Task: estimate the HSE06 on r2SCAN geometries result for an O atom (bonded to 1 In and 2 Ga; to 2 In and 1 Ga without the defect; 1.44 Å from the defect) at an O vacancy (charge +2; the missing O was bonded to 1 In and 2 Ga; nearest metals Ga at 1.9 Å, Ga at 2.1 Å, In at 2.4 Å, In at 3.4 Å and In at 3.6 Å) in amorphous In-Ga oxide (In:Ga = 1:1) (remark: such values missed their lab check; a learned potential made the glass).
Answer: ¹⁷O NMR quadrupolar coupling parameter C_Q 5.62 MHz

Q: What does harmonic transition-state theory on rev-vdW-DF2 give for SiH2I2* → SiHI2* + H* on I-precovered, Si-terminated tetragonal MoSi2(112) (5.6 I/nm²) (lateral cell area: 1.24 nm²) (remark: this method missed its lab check on clean surfaces' barriers; the surface itself rearranges; the barrier may be far too high, as the path may not begin at the reactant's lowest pose; the layer rearranges into a higher form than its reference, and a lower one may exist; the search may have missed a lower arrangement of the layer)?
A: The log10 kf(200 °C) in s⁻¹ is -1.5, the log10 kf(300 °C) in s⁻¹ is 1.0 and the log10 kf(400 °C) in s⁻¹ is 2.9.